Simulation summary

## N replacing O near the interface of an amorphous Al$_{2}$O$_{3}$ layer on amorphous InGaZnO$_{4}$, a-Al$_{2}$O$_{3}$ side, 0.4 Å from interface 2, local coordination 2 Al + 2 In
DFT-HSE06 results
remark: one site in one model; shallow levels aren't counted; includes a wider rearrangement of the stack; a more oxidized form may be more stable
stable defect charge at E$_{F}$ − E$_{V}$ = 0, with E$_{V}$ that of a-InGaZnO$_{4}$: 5 e
stable charge state at the CBM of amorphous InGaZnO$_{4}$: -1 e

## C replacing O near the interface of an amorphous SiO$_{2}$ layer on amorphous InGaZnO$_{4}$, at a depth of 1.7 Å in amorphous InGaZnO$_{4}$ from interface 1
HISS results
remark: one site in one model; shallow levels aren't counted; includes a wider rearrangement of the stack; its depth differs with its charge
stable defect charge at E$_{F}$ − E$_{V}$ = 0, with E$_{V}$ that of a-InGaZnO$_{4}$: 6 e
stable charge state at the CBM of amorphous InGaZnO$_{4}$: -1 e